* hexagonal La₂O₃ (No. 164), vacancy on the oxygen sublattice, charge -1, spin 1/2, on the O site with 6 La at a mean 2.73 Å, about C3v symmetry, nucleus: La with 7 O at 2.31 to 2.76 Å, 3.86 Å from the atom with the most spin, mean of 3 alike: PBEsol on HSE06 geometries (remark: hardly checked against measurements for such a metal; this charge is never the stable one; the defect's images may have set the spin's place; the orbital term is left out, and may be large; the isotropic part lacks core polarization) isotropic hyperfine constant a_iso of ¹³⁹La 13.9 MHz, axial component T of the ¹³⁹La A-tensor (A∥ = a_iso + 2T) -0.33 MHz